First-principles data

LiZn2ReN4 [Pmn21]
functional: GGA-PBE
mass density: 6.36 g/cm3
energy above the convex hull of competing phases: -64 meV atom⁻¹
atomization energy per atom: 4.34 eV per atom

CuV2Se4 [Fd-3m]
functional: GGA-PBE
mass density: 5.62 g/cm3
atomization energy per atom: 4.10 eV per atom
DOS(EF): 1.29 per eV per atom

CaBi2 [I41/amd]
functional: r²SCAN
mass density: 8.13 g/cm3
energy above the convex hull of competing phases: 31 meV atom⁻¹
atomization energy per atom: 2.81 eV per atom
DOS(EF): 0.41 per eV per atom

LiBaSb [P63/mmc]
functional: r²SCAN+rVV10
mass density: 4.66 g/cm3
energy above the convex hull of competing phases: -70 meV atom⁻¹
atomization energy per atom: 3.36 eV per atom

Cs2CeF6 [P-3m1]
functional: GGA-PBE
mass density: 4.29 g/cm3
energy above the convex hull of competing phases: -14 meV atom⁻¹
atomization energy per atom: 4.79 eV per atom

Ag2HgGeTe4 [I-4]
functional: r²SCAN
mass density: 6.41 g/cm3
atomization energy per atom: 2.52 eV per atom

Sr2NH [R-3m]
functional: GGA-PBE
mass density: 3.94 g/cm3
energy above the convex hull of competing phases: -36 meV atom⁻¹
atomization energy per atom: 3.30 eV per atom

Li12Al2Si3 [R-3m]
functional: GGA-PBE
mass density: 1.44 g/cm3
energy above the convex hull of competing phases: 22 meV atom⁻¹
atomization energy per atom: 2.56 eV per atom
DOS(EF): 0.23 per eV per atom

Li4Ni3ScO8 [R-3m]
functional: r²SCAN
mass density: 4.49 g/cm3
energy above the convex hull of competing phases: 54 meV atom⁻¹
atomization energy per atom: 4.86 eV per atom

AgCdF5 [C2/c]
functional: r²SCAN
mass density: 4.87 g/cm3
energy above the convex hull of competing phases: 80 meV atom⁻¹
atomization energy per atom: 2.87 eV per atom

Sr2TiReO6 [Fm-3m]
functional: r²SCAN
mass density: 6.86 g/cm3
atomization energy per atom: 6.18 eV per atom

Ba2MgFeO6 [Fm-3m]
functional: r²SCAN
mass density: 5.93 g/cm3
energy above the convex hull of competing phases: 51 meV atom⁻¹
atomization energy per atom: 5.05 eV per atom
DOS(EF): 0.45 per eV per atom

Ruddlesden-Popper Ba2ZrS4
functional: r²SCAN
mass density: 4.18 g/cm3
atomization energy per atom: 5.31 eV per atom

Li2CrF4 [P4/mcc]
functional: r²SCAN+U
mass density: 2.37 g/cm3

ZrIrSb [F-43m]
functional: r²SCAN+rVV10
mass density: 10.71 g/cm3
energy above the convex hull of competing phases: -327 meV atom⁻¹
atomization energy per atom: 6.55 eV per atom

VCo [P4/mmm]
functional: GGA-PBE
mass density: 7.79 g/cm3
energy above the convex hull of competing phases: 50 meV atom⁻¹
atomization energy per atom: 5.35 eV per atom
DOS(EF): 1.09 per eV per atom

Cr2Fe3Ni9P7 [P-6]
functional: r²SCAN
mass density: 7.12 g/cm3
energy above the convex hull of competing phases: 23 meV atom⁻¹
atomization energy per atom: 4.61 eV per atom
DOS(EF): 0.35 per eV per atom

H2SiB2O4 [I-42d]
functional: GGA-PBE
mass density: 0.75 g/cm3
energy above the convex hull of competing phases: 42 meV atom⁻¹
atomization energy per atom: 5.56 eV per atom

FeB [Cmcm]
functional: LDA
mass density: 7.50 g/cm3
DOS(EF): 0.96 per eV per atom
expt.: FeB (Pnma): density = 6.706 g/cm³ (X-ray)

Ca2PtCu [Amm2]
functional: r²SCAN
mass density: 6.09 g/cm3
energy above the convex hull of competing phases: 19 meV atom⁻¹
atomization energy per atom: 4.05 eV per atom
DOS(EF): 0.33 per eV per atom

Li4CaZnFe4O10 [Cm]
functional: r²SCAN
mass density: 3.69 g/cm3
atomization energy per atom: 4.82 eV per atom

Ba2N [R-3m]
functional: vdW-DF3-opt2
mass density: 4.76 g/cm3
energy above the convex hull of competing phases: -81 meV atom⁻¹
DOS(EF): 0.76 per eV per atom

Lu2Ag2In [P4/mbm]
functional: GGA-PBE
mass density: 9.78 g/cm3
energy above the convex hull of competing phases: 12 meV atom⁻¹
atomization energy per atom: 3.49 eV per atom
DOS(EF): 0.67 per eV per atom

ThFe4Al8 [I4/mmm]
functional: r²SCAN
mass density: 5.70 g/cm3
energy above the convex hull of competing phases: -37 meV atom⁻¹
atomization energy per atom: 4.46 eV per atom
DOS(EF): 0.49 per eV per atom